Computed values

At the r²SCAN level, Mn₃Ni₂Si (Fd3̄m, No. 227) (element: N) shows an average binding energy per N atom in the voids of 1.56 eV, a volume expansion upon N insertion of 1.2 %, a number of N atoms inserted per formula unit of 0.5, an energy above the convex hull of competing phases when fully loaded with nitrogen of -8 meV atom⁻¹ and an abs(ΔV)/number of N atoms inserted of 1.8 Å³. At the r2SCAN+U level, GaMo₃O₆ (Ia3̄, No. 206) shows a shear modulus of elasticity of 76 GPa and a Young's modulus (Y) of 201 GPa.